DFT results

According to DD-RSH-CAM, substitutional fluorine on the oxygen site (FO) in corundum-type In$_2$O$_3$ in No. 167 has a (+1/0) defect level above the top of the valence band of 3.69 eV and a (+1/0) defect level below the bottom of the conduction band of 0.02 eV.
According to HSE06, substitutional lithium on the cadmium site (LiCd) in spinel CdSc$_2$Se$_4$ has a (0/−1) defect level above the top of the valence band of 0.04 eV and a (0/−1) defect level below the bottom of the conduction band of 1.31 eV.